[r2SCAN+U+rVV10] MnSiF₆·6H₂O (P3̄, No. 147): mean Bader atomic volume of manganese = 10.2 Å^3, mean Bader atomic volume of hydrogen = 1.8 Å^3, mean Bader atomic volume of silicon = 2.3 Å^3, mean Bader atomic volume of oxygen = 19.4 Å^3, mean Bader atomic volume of fluorine = 14.7 Å^3
[r²SCAN] BaNi₂Bi₂ (I4/mmm, No. 139): mean Bader atomic volume of barium = 27.8 Å^3, mean Bader atomic volume of nickel = 17.1 Å^3, mean Bader atomic volume of bismuth = 31.2 Å^3
[r²SCAN] SrNi₂Sn (Pmma, No. 51): mean Bader atomic volume of strontium = 19.2 Å^3, mean Bader atomic volume of nickel = 15.2 Å^3, mean Bader atomic volume of tin = 31.6 Å^3
[r2SCAN+U] PbNi2F6 (P-31m): mean Bader atomic volume of lead = 22.2 Å^3, mean Bader atomic volume of nickel = 8.8 Å^3, mean Bader atomic volume of fluorine = 14.5 Å^3